germanium carbide [P3m1], (0001) biaxial strain, ε = -3%
functional: r²SCAN
atomic volume: 11 Å³ per atom